Formula & Symmetry & Case & Functional & Remark & Computed energy band gap [eV] \\
\hline
zinc-blende BePo & F$\bar{4}$3m, #216 & - & hybrid DFT (HSE06) & - & 2.20 \\
hexagonal LiNbSe$_{2}$ & P6$_{3}$/mmc, #194 & - & HSE06+D3 & - & 1.01 \\
orthorhombic NaCuS & Fddd, #70 & - & hybrid DFT (HSE06) & - & 3.07 \\
arsenopyrite-type FeAsTe & - & - & hybrid DFT (HSE06) & - & 0.09 \\
orthorhombic SiHS & Fdd2, #43 & - & hybrid DFT (HSE06) & - & 4.43 \\
orthorhombic SeIBr & Pna2$_{1}$, #33 & - & hybrid DFT (HSE06) & - & 1.76 \\
tetragonal Cs$_{3}$Ba$_{2}$As$_{2}$I & P4/nmm, #129 & - & DFT (PBE) & - & 0.82 \\
trigonal CaB$_{4}$O$_{6}$F$_{2}$ & P$\bar{3}$, #147 & treated as non-magnetic & DFT (r2SCAN) & - & 7.29 \\
monoclinic NOI & C2/m, #12 & - & hybrid DFT (HSE06) & - & 1.65 \\
monoclinic Nd$_{4}$Ni$_{5}$Ga$_{3}$ & Pm, #6 & - & DFT (PBE) & 4f levels left out & 0.00 \\
hexagonal CsTmO$_{2}$ & P6$_{3}$/mmc, #194 & - & hybrid DFT (HSE06) & 4f levels left out & 4.09 \\
monoclinic Cs$_{2}$SF$_{6}$ & Pc, #7 & - & hybrid DFT (HSE06) & - & 6.59 \\